Simulation summary

Crystal & Space group & Case & Theory & Remark & Defect formation energy [eV] \\
\hline
Co2AlGe2 & P-3m1 & neutral Al vacancy, 30-atom cell, from the pure elements & GGA-PBEsol & - & 2.38 \\
Zr4TiNbN6 & P3m1 & neutral nitrogen-site vacancy (site 6 of 6), 48-atom cell, from the pure elements & r²SCAN & - & 3.45 \\
Ba4PtPd2 & I-42d & neutral Pd-on-Pt antisite, 28-atom cell, from the pure elements & LDA & doubtful: it includes the strain energy of another functional's geometry & 0.32 \\
In2AlP2As & P3m1 & neutral Al-on-In antisite (site 3 of 4), 48-atom cell, from the pure elements & r²SCAN & - & -0.69 \\
Hf4Ru7Si6 & Im-3m & neutral hafnium-site vacancy, 34-atom cell, from the pure elements & PET-MAD-S 1.6 (machine-learned potential) & - & 4.82 \\
Fe2ZnGa & P4/mmm & neutral iron-site vacancy, 32-atom cell, from the pure elements & MACE-MPA-0 (machine-learned potential) & - & 0.67 \\
Pt12Pd3Ga & P4/mmm & neutral palladium-on-platinum antisite (site 3 of 5), 32-atom cell, from the pure elements & PET-OMat-S (machine-learned potential) & - & -0.03 \\
Pt2GeSn & Pmmn & neutral Pt vacancy, 32-atom cell, from the pure elements & r²SCAN & - & 1.27 \\
Sc3ZnGa2 & P4/mmm & neutral gallium-site vacancy, 24-atom cell, from the pure elements & r²SCAN & - & 1.57 \\
NbW2MoTe8 & P3m1 & neutral niobium-on-tellurium antisite (site 4 of 8), 36-atom cell, from the pure elements & HSE06 & doubtful: it includes the strain energy of another functional's geometry & 3.11 \\
Fe4CoAl & P4/mmm & neutral iron-on-aluminum antisite, 24-atom cell, from the pure elements & optPBE-vdW & doubtful: it includes the strain energy of another functional's geometry & 0.58 \\
La6AsP2Se3 & C2/m & neutral phosphorus-on-selenium antisite (site 1 of 2), 36-atom cell, from the pure elements & r²SCAN & - & 0.89 \\
Fe3Al4 & C2/m & neutral iron-site vacancy (next to 7 Al and 5 Fe), 42-atom cell, Al-rich & r²SCAN & doubtful: it includes the strain energy of another functional's geometry & 1.02 \\
Ta2CrFe3 & R-3m & neutral iron-on-chromium antisite, 24-atom cell, from the pure elements & PET-OMat-S (machine-learned potential) & - & -0.01 \\
Pt2AgTe3 & P-3m1 & neutral platinum self-interstitial, 36-atom cell, from the pure elements & PET-MAD-S 1.6 (machine-learned potential) & - & 0.75 \\
HgAl2Po4 & I-4 & neutral mercury-site vacancy, 35-atom cell, from the pure elements & GGA-PBEsol & doubtful & 1.12 \\